titanium monosilicide (TiSi) in Cmmm, #65, (100) face, 5.4 Å thick film by GGA-PBEsol => vacuum work function 4.00 eV
Ru2Al3, (001) film, about 7 Å thick, with Cu for the outermost Al by PW91 => vacuum work function 4.74 eV
1T-PtSe2 in P-3m1, sheet, 5 layers by PBE+D3(BJ) => vacuum work function 4.69 eV
carborundum (SiC) in P63/mmc, #194, (10-10) face, 7.5 Å thick film by GGA-PBE => vacuum work function 6.03 eV; vs lab value: SiC (hexagonal, P63mc): work function 4.4 eV (300 K)
Ru2LaP2 in I4/mmm, #139, (101) face, 11.3 Å thick film by r2SCAN+rVV10 => vacuum work function 4.74 eV
RuWO4 in Cmmm, #65, (100) face, 3.4 Å thick film by GGA-PBE => vacuum work function 5.91 eV
palladium monosilicide (PdSi) in P4/nmm, #129, (001) face, 15.1 Å thick film by LDA => vacuum work function 4.54 eV
ScMg2 in P63/mmc, #194, (10-10) face, 8.3 Å thick film by AM05 => vacuum work function 2.85 eV
ThCr2Si2-type Pd2BaAs2, (100) face, 6.8 Å thick film by GGA-PBE => vacuum work function 3.71 eV
mercury(II) telluride (HgTe) in I-4m2, #119, (100) face, 14.7 Å thick film by GGA-PBEsol => vacuum work function 4.57 eV; vs lab value: HgTe (F-43m): work function 5.9 eV
elemental iron (Fe) in Fm-3m, #225, (001) face, 3.4 Å thick film by LDA (remark: doubtful) => vacuum work function 5.18 eV; vs lab value: Fe (bcc, Im-3m): work function 4.68 eV (single crystal, (001) face)
RuCuBaAs2 in I-4m2, #119, (100) face, 6.2 Å thick film by GGA-PBE => vacuum work function 3.19 eV